{"compound": "AlH(iPr-amd) adsorbed on Al/Co-terminated CoAl(110)", "system": "iPr-amd: N,N'-diisopropylacetamidinate", "method": "rev-vdW-DF2", "shortest Al–Co bond length between adsorbate and surface [Å]": 2.38, "shortest adsorbate-surface Al-Al bond length [Å]": 2.85, "shortest H–Co bond length between adsorbate and surface [Å]": 1.54, "d(Al–C) in the adsorbate [Å]": 2.37, "largest C-C bond length inside the adsorbate [Å]": 1.53, "max. Al-N bond length (adsorbate) [Å]": 1.96}